Calculated properties

According to PBEsol, cubic NbW₂Ta in F4̄3m, #216 (same cell size and shape as TaW₂Mo) has a N(E) within ~0.2 eV of E_F of 0.619 states/eV per atom, a Fermi velocity averaged over the Fermi surface of 7.502 10⁵ m/s, a ħω_p (directional average) of 8.296 eV and a direction-averaged ρλ of 6.332 10⁻¹⁶ Ω m².

At the MACE-MPA-0 (machine-learned potential) level, V2H in I41/amd (-3% biaxial strain in the (001) plane) shows an energy difference ΔE with respect to the unstrained lattice of 14.82 meV/atom and a direction-averaged in-plane stress σ_ip (positive for tension) of -7.831 GPa.